Calculated properties

With r²SCAN, we obtain for an H atom (neighbours Ga at 1.57 Å (which has 3 O); nearest O at 2.46 and 2.60 Å) at an O vacancy holding one H (charge 0; as H on metal; the missing O was bonded to 2 In and 1 Ga; nearest metals Ga at 2.1 Å, Ga at 2.3 Å, In at 2.5 Å, In at 2.7 Å and In at 3.4 Å) in amorphous InGaZnO4 (remark: not checked against measurements; a learned potential made the glass; it may ionize in a larger cell; this form is never the stable one in HSE06) an A_iso(¹H) of 18.5 MHz, a ¹H hyperfine coupling tensor principal component (smallest in magnitude) of 17.9 MHz, a ¹H hyperfine interaction along the principal axis of second-strongest coupling of 18.1 MHz and a ¹H hyperfine coupling tensor principal component (largest in magnitude) of 19.5 MHz.